With HSE06 on r2SCAN geometries, we obtain for substitutional P on the Si site at a pure-edge threading dislocation (b = a) in SiC (P6₃mc) (polytype 4H, 1/3⟨11-20⟩(1-100) slip system, ξ = [0001], minimum-energy core among those found, linear defect density of 1 per 10.1 Å) (remark: the same calculation in r2SCAN missed its lab check in Si; may not be converged with the cell's size; a better reconstructed core would probably bind less) a binding energy to the dislocation (positive if they attract, Fermi level 0.97 eV above the valence band) of 1.05 eV and a binding energy to the dislocation (positive if they attract, Fermi level 1.89 eV above the valence band) of 1.73 eV.